First-principles data

Formula	Space group	Case	Theory	Remark	Result	expt.
monoclinic NaAlSe2	#15	+1.6% biaxial strain in the (001) plane, other dimensions held	HSE06 hybrid DFT	-	calculated direct band gap 3.551 eV	-
Zr2SiGeO8	I-4m2	-1% biaxial strain in the (110) plane	r2SCANh	-	calculated direct band gap 6.414 eV	-
monoclinic CsKBe2Br6	#8	+0.75% biaxial strain in the (100) plane	HSE06 hybrid DFT	-	calculated bandgap 5.58 eV	-
trigonal HgZn2Te3	#156	+3.6% shear strain between [1-100] and [11-20]	DFT (PBEsol)	-	calculated direct band gap 0.166 eV	-
tetragonal Mg5Se2Te3	#119	-0.8% uniaxial strain along [001]	r2SCAN meta-GGA	-	cell volume per atom 30.5 A^3/atom	-
triclinic CuC2NH2Br	#2	+2.4% biaxial strain in the (010) plane, other dimensions held	DSH+SOC	-	calculated bandgap 3.62 eV	-
tetragonal AgCd2InS4	#121	-3% biaxial strain in the (001) plane	r2SCAN meta-GGA	-	out-of-plane strain normal to (001) 4.433 %	-
monoclinic CaNb2O6	#12	+1% biaxial strain in the (001) plane, other dimensions held	r2SCAN meta-GGA	-	static dielectric constant κ 16.0	unstrained CaNb2O6 (Pbcn): static permittivity = 22.8 (298 K, component 11, at 5-500 kHz)
post-perovskite CaRuO3	-	-	DFT (PBEsol)	doubtful: a missing or small moment may come from starting with too little spin, or none	mean density of states in a window of roughly ±0.4 eV centred on EF 0.682 states/eV per atom	-
Ti2CN4	P-3m1	-	BEEF-vdW	-	wavenumber of the lowest-lying optical phonon at the Brillouin zone centre (negative if imaginary) 149.2 cm⁻¹	-
LaNiSn2Ge	I4mm	-	DFT (PBEsol)	-	formation energy per atom -0.61 eV atom⁻¹	-
Hg2Cd2S3Se	P3m1	-	PET-OMat-S (machine-learned potential)	-	formation energy per atom -0.38 eV atom⁻¹	-
hexagonal Sc2AlN	#194	-	optB86b-vdW	-	formation energy per atom -1.26 eV atom⁻¹	-
orthorhombic Al4P2AsSb	#38	-1.5% biaxial strain in the (001) plane	r2SCAN meta-GGA	-	cell volume per atom 22.8 A^3/atom	-
orthorhombic GeSn	#53	-	DFT-LDA	-	mean density of states in a window of roughly ±0.2 eV centred on EF 0.074 states/eV per atom	-
rhombohedral CdAlSbSe	#160	-	MACE-MPA-0+D3(BJ) (machine-learned potential)	without LO-TO splitting	highest optical phonon frequency at Γ 321 cm⁻¹	-